DFT results

rev-vdW-DF2 run on AlH(CH3) on Al/Ni-terminated NiAl(110) with preadsorbed Cp (3.7 nm⁻²), 1.64 nm² cell finished: d(Al_ads–Ni_surf), shortest = 2.32 angstrom, nearest-neighbor distance from adsorbate Al to surface Al = 2.62 angstrom, d(H_ads–Al_surf), shortest = 1.77 angstrom, r(Al–C) within the adsorbate = 1.98 angstrom, r(C–H) within the adsorbate = 1.10 angstrom, r(Al–H) within the adsorbate = 1.75 angstrom